When wurtzite-structure ZnO with 25% of its cation sites occupied by Mg (zero external stress, single Zn<sub>36</sub>Mg<sub>12</sub>O<sub>48</sub> SQS cell, lowest-lying free (unconstrained) switching path found, 48-f.u. cell) is calculated with r²SCAN+rVV10, the volume per cation site (at the transition state) is 23.85 Å³, the c/a ratio (at the transition state) is 1.585 and the calculated band gap (at the transition state) is 1.85 eV.
When B3-type Al<sub>0.75</sub>Sc<sub>0.25</sub>N with Ga at 50% cation-site occupancy (fully relaxed, single Ga<sub>24</sub>Sc<sub>12</sub>Al<sub>12</sub>N<sub>48</sub> SQS) is calculated with r²SCAN+rVV10, the volume per cation site is 23.58 Å³.
When ZrO<sub>2</sub> (polar orthorhombic Pca2₁) doped with Ca on 3.12% of the cation sublattice and charge-balanced by vacancies on 1.56% of O sites (+2% biaxially strained (111) film, disorder represented by a single Zr<sub>31</sub>CaO<sub>63</sub> SQS, concerted polarization flip, polar and spacer layers exchanging roles) is calculated with r²SCAN+rVV10, the volume per cation site (at the transition state) is 34.62 Å³ and the calculated band gap (at the transition state) is 4.18 eV.
We ran r²SCAN+rVV10 on HfO<sub>2</sub> (polar orthorhombic Pca2₁) doped with Ca on 3.12% of the cation sublattice and charge-balanced by vacancies on 1.56% of O sites (Hf<sub>31</sub>CaO<sub>63</sub> SQS supercell, one configuration, matched to the polar phase's (111) plane at -2% biaxial strain, own lowest-energy orientation) and found that its volume per cation site is 32.53 Å³ and its mean in-plane stress (positive if tensile) is -8.4 GPa.
We ran r²SCAN+rVV10 on wurtzite-structure AlN with 8.33% of its cation sites occupied by Yb (fully relaxed, single Al<sub>44</sub>Yb<sub>4</sub>N<sub>48</sub> SQS) and found that its volume per cation site is 21.66 Å³, its c/a ratio is 1.586 and its mean internal parameter u is 0.3843.
When layered hexagonal (held flat) AlN with Lu on 33.3% of the cation sites (clamped to the wurtzite phase's (0001) plane at 0% biaxial strain, one quasi-random Al32Lu16N48 cell) is calculated with r²SCAN+rVV10, the volume per cation site is 22.29 Å³, the c/a ratio is 1.418 and the mean in-plane stress (positive if tensile) is -23.0 GPa.
When wurtzite Al0.75Sc0.25N with Zr on 6.25% of the cation sites and compensating vacancies on 2.08% of the cation sites (stress-free, one quasi-random Al32Sc12Zr3N48 cell, uniform polarization reversal through the layered hexagonal structure) is calculated with r²SCAN+rVV10, the volume per cation site (at the transition state) is 21.99 Å³, the c/a ratio (at the transition state) is 1.280 and the calculated band gap (at the transition state) is 2.12 eV.
We ran r²SCAN+rVV10 on polar orthorhombic (Pca21) Hf0.5Zr0.5O2 with Ba on 3.12% of the cation sites and compensating vacancies on 1.56% of the O sites ((001) film at +3% biaxial strain, one quasi-random Zr16Hf15BaO63 cell) and found that its volume per cation site is 35.35 Å³, its mean polar displacement of the anions from their fluorite sites is 0.237 Å and its mean in-plane stress (positive if tensile) is 10.2 GPa.
When layered hexagonal GaN alloyed with Sc (16.7% of the cation sublattice), flat layers imposed (pinned to the wurtzite polymorph's (0001) surface mesh, biaxial in-plane strain of -2%, cation disorder from a single Ga<sub>40</sub>Sc<sub>8</sub>N<sub>48</sub> SQS) is calculated with r²SCAN+rVV10, the volume per cation site is 22.97 Å³, the c/a ratio is 1.665 and the mean in-plane stress (positive if tensile) is -27.3 GPa.
When wurtzite-structure GaN with 33.3% of its cation sites occupied by Gd ((0001) layer biaxially strained by -3%, one Ga<sub>32</sub>Gd<sub>16</sub>N<sub>48</sub> quasirandom cell, no configurational averaging) is calculated with r²SCAN+rVV10, the volume per cation site is 26.06 Å³, the c/a ratio is 1.671, the mean internal parameter u is 0.3738 and the mean in-plane stress (positive if tensile) is -6.8 GPa.
We ran r²SCAN+rVV10 on polar orthorhombic (Pca21) HfO2 with Lu on 12.5% of the cation sites and Nb on 12.5% of the cation sites (stress-free, one quasi-random Hf24Lu4Nb4O64 cell, uniform polarization reversal through the tetragonal structure) and found that its volume per cation site (at the transition state) is 33.46 Å³ and its calculated band gap (at the transition state) is 3.49 eV.
We ran r²SCAN+rVV10 on ZrO<sub>2</sub> (polar orthorhombic Pca2₁) doped with Al on 6.25% of the cation sublattice and charge-balanced by vacancies on 1.56% of O sites (+1% biaxially strained (001) film, disorder represented by a single Zr<sub>30</sub>Al<sub>2</sub>O<sub>63</sub> SQS, concerted polarization flip, polar and spacer layers exchanging roles) and found that its volume per cation site (at the transition state) is 34.20 Å³ and its calculated band gap (at the transition state) is 4.00 eV.
When layered hexagonal Al<sub>0.67</sub>Sc<sub>0.33</sub>N alloyed with Y (8.33% of the cation sublattice), flat layers imposed (pinned to the wurtzite polymorph's (0001) surface mesh, biaxial in-plane strain of 0%, cation disorder from a single Al<sub>28</sub>Sc<sub>16</sub>Y<sub>4</sub>N<sub>48</sub> SQS) is calculated with r²SCAN+rVV10, the volume per cation site is 21.90 Å³, the c/a ratio is 1.374 and the mean in-plane stress (positive if tensile) is -22.3 GPa.
We ran r²SCAN+rVV10 on ZrO<sub>2</sub>, polar orthorhombic phase (Pca21) ((101) growth plane, -3% biaxial strain) and found that its volume per cation site is 32.78 Å³, its mean polar displacement of the anions from their fluorite sites is 0.314 Å and its mean in-plane stress (positive if tensile) is -12.6 GPa.
When wurtzite AlN with Lu on 8.33% of the cation sites (stress-free, one quasi-random Al44Lu4N48 cell) is calculated with r²SCAN+rVV10, the volume per cation site is 21.61 Å³, the c/a ratio is 1.587 and the mean internal parameter u is 0.3841.
We ran r²SCAN+rVV10 on wurtzite AlN with In on 16.7% of the cation sites ((0001) film at -3% biaxial strain, one quasi-random Al40In8N48 cell, uniform polarization reversal through the layered hexagonal structure) and found that its volume per cation site (at the transition state) is 22.34 Å³, its c/a ratio (at the transition state) is 1.771 and its calculated band gap (at the transition state) is 2.38 eV.
When polar orthorhombic (Pca21) ZrO2 with Y on 6.25% of the cation sites, Ti on 3.12% of the cation sites and compensating vacancies on 1.56% of the O sites (stress-free, one quasi-random Zr29Y2TiO63 cell, uniform polarization reversal with oxygen crossing the cation planes, through Pbcm) is calculated with r²SCAN+rVV10, the volume per cation site (at the transition state) is 33.50 Å³ and the calculated band gap (at the transition state) is 3.37 eV.
We ran r²SCAN+rVV10 on wurtzite-structure GaN with 4.17% of its cation sites occupied by La (zero external stress, single Ga<sub>46</sub>La<sub>2</sub>N<sub>48</sub> SQS cell, lowest-lying free (unconstrained) switching path found, 48-f.u. cell) and found that its volume per cation site (at the transition state) is 23.86 Å³, its c/a ratio (at the transition state) is 1.649 and its calculated band gap (at the transition state) is 2.02 eV.
We ran r²SCAN+rVV10 on polar orthorhombic (Pca21) ZrO2 with Si on 6.25% of the cation sites ((001) film at -1% biaxial strain, one quasi-random Zr30Si2O64 cell, uniform polarization reversal through the tetragonal structure) and found that its volume per cation site (at the transition state) is 33.44 Å³ and its calculated band gap (at the transition state) is 4.51 eV.
We ran r²SCAN+rVV10 on tetragonal (P42/nmc) ZrO2 with Mg on 3.12% of the cation sites and compensating vacancies on 1.56% of the O sites (clamped to the polar phase's (111) plane at +2% biaxial strain, in its own lowest orientation, one quasi-random Zr31MgO63 cell) (remark: the tetragonal cell is distorted, and is tetragonal only on average) and found that its volume per cation site is 34.16 Å³ and its mean in-plane stress (positive if tensile) is 3.3 GPa.
We ran r²SCAN+rVV10 on wurtzite-structure AlN with 16.7% of its cation sites occupied by B (biaxially strained (0%) (0001) film, single Al<sub>40</sub>B<sub>8</sub>N<sub>48</sub> SQS, coherent polarization reversal through the layered hexagonal phase) and found that its volume per cation site (at the transition state) is 18.87 Å³, its c/a ratio (at the transition state) is 1.585 and its calculated band gap (at the transition state) is 3.72 eV.
When wurtzite-structure GaN with 8.33% of its cation sites occupied by Lu (fully relaxed, single Ga<sub>44</sub>Lu<sub>4</sub>N<sub>48</sub> SQS) is calculated with r²SCAN+rVV10, the volume per cation site is 23.38 Å³, the c/a ratio is 1.616 and the mean internal parameter u is 0.3788.
We ran r²SCAN+rVV10 on B3-type GaN with Er at 16.7% cation-site occupancy (fully relaxed, single Ga<sub>40</sub>Er<sub>8</sub>N<sub>48</sub> SQS) and found that its volume per cation site is 24.41 Å³.
We ran r²SCAN+rVV10 on wurtzite-structure Al<sub>0.67</sub>Sc<sub>0.33</sub>N with 16.7% of its cation sites occupied by Ga ((0001) layer biaxially strained by +3%, one Al<sub>24</sub>Sc<sub>16</sub>Ga<sub>8</sub>N<sub>48</sub> quasirandom cell, no configurational averaging) and found that its volume per cation site is 23.80 Å³, its c/a ratio is 1.439, its mean internal parameter u is 0.4118 and its mean in-plane stress (positive if tensile) is 7.8 GPa.